Computed values

crystal & symmetry & system & theory & remark & calculated band gap [eV] & observed \\
\hline
ZrPo & P63/mmc, hexagonal & - & r2SCAN+rVV10 & - & 0.00 & - \\
TaMo15 & Pm-3m, cubic & - & HSE12 & - & 0.00 & - \\
Mn2CoGe & P4/mmm, tetragonal & - & HSE12 & doubtful: it relaxed to a cell whose proportions differ from the given one's by over 8% & 0.00 & - \\
Ti2Br5Cl & Amm2, orthorhombic & - & r2SCAN+D3(BJ) & - & 0.45 & - \\
C2H5NO2 & P1, triclinic & P = 4 GPa & rVV10 & - & 4.71 & - \\
Sc6WO12 & R-3, rhombohedral & (0001) in-plane biaxial strain of -2.4% & r²SCAN & - & 3.62 & - \\
LuSe5 & Cmcm & at 4.5 GPa & rev-vdW-DF2 & - & 0.00 & - \\
Ti2PtSe6 & C2/m, monoclinic & - & r2SCAN+D3(BJ) & - & 0.00 & - \\
TiCo5 & F-43m, cubic & - & mTASK & doubtful & 0.00 & - \\
C9H5N & P-1, triclinic & (001) in-plane biaxial strain of +1.5% & r2SCAN+rVV10 & - & 3.06 & - \\
Pb2ZnS2Se & Cmc21, orthorhombic & -1.5% biaxial strain parallel to (001), zero out-of-plane strain & N12-SX & - & 1.59 & - \\
Fe2P-type Pd2Si & - & (11-20) in-plane biaxial strain of -2% & HSE06 & - & 0.00 & unstrained Pd2Si (P-62m): band gap 0 eV (a metal, no gap) \\
GeIn2S2Te2 & Pmm2 & at 0.5 GPa & HSE06 & - & 0.00 & - \\
Zn3STe2 & P3m1, trigonal & -0.5% uniaxial strain parallel to [1-100] & HSE06 & - & 1.19 & - \\
TaCo4Al5 & P4/mmm & +1% biaxial strain in the (001) plane & r²SCAN & - & 0.00 & - \\
Cs2KYBr6 & Fm-3m, cubic & (001) in-plane biaxial strain of +3.6% & LDA & - & 3.77 & - \\